Simulation summary

Crystal; Case; Method; Remark; Result
clean NiSi(010) (Pnma setting, b the shortest axis); "surface Ni atom (bonded to H and 4 Si; 0.1 Å above the adsorbate-free surface's top heavy atom) beside intact adsorbed SiH3Cl, coverage = 0.89/nm2"; PBEsol ΔSCF on r²SCAN+rVV10 geometries; "its lab check passed, but had no case like this; the thin slab distorts; the surface is metastable, as it has a lower form; partly dissociated, with a bond stretched by over 18%; at best metastable, as a reacted form is lower"; Ni 2p3/2 CLS relative to the substrate component -0.78 eV
bare (0001)-oriented ruthenium surface; "Ni atom (in C3NiO3; bonded to 3 C, and to 3 Ru of the surface) of the adsorbed product of the step Ni(CO)4 → Ni(CO)3* + CO*, coverage = 0.99/nm2"; PBEsol ΔSCF on r²SCAN+rVV10 geometries; "not checked against measurements; the product may have lower forms; less sure for a transition metal in a compound"; work-function-corrected Ni 2p3/2 binding energy shift vs. Ni with 4 bonded C neighbours in Ni(CO)4 vapour (Φ of the adsorbate-free surface added) -3.94 eV